HfZrN(100) (Cmmm, orthorhombic), 15.0-Å-thick slab
functional: AM05
E_vac − E_F: 2.94 eV

VO2(B) (C2/m), (001) surface, 18.5 Å film
functional: DFT (PBE)
DOS near E_F (about ±0.2 eV): 0.431 states/eV per atom
spin polarization ratio near the Fermi energy: 99.12 %
maximum local spin moment: 0.972 μB

3R-MoSSe (R3m, rhombohedral), two-dimensional (2D) nanosheet, 1-layer
functional: HSE06 hybrid DFT
remark: doubtful
IP: 5.70 eV

Na4Br3F (Pm-3m)
functional: vdW-DF-cx
hole effective mass (harmonic mean over directions): 1.880 m₀
arithmetic mean of the Voigt and Reuss shear moduli: 14.30 GPa
polycrystalline Young's modulus (Hill): 35.64 GPa
highest Γ-point phonon frequency of the simulation cell: 215.9 cm^-1
isotropic Poisson ratio (VRH): 0.246
longitudinal sound velocity v_l (polycrystalline): 3.780 km s⁻¹

ZnO (F-43m), (110) surface, 11.3 Å film
functional: r2SCAN meta-GGA
calculated E_g: 1.47 eV
measured: bulk ZnO (zinc blende, F-43m): band gap = 3.27 eV

GaBP2 (R3m), (11-20) surface, 5.2 Å film
functional: DFT-LDA
E_vac − E_F: 5.29 eV

PbSiN2 (P3m1, trigonal), two-dimensional (2D) nanosheet, 3 layers thick
functional: SCAN
remark: doubtful
E_vac − E_F: 6.11 eV

Ni2GeSi (Pmn2_1, orthorhombic)
functional: DFT-LDA
remark: doubtful: it includes the strain energy of another functional's geometry
enthalpy of formation: -0.47 eV/atom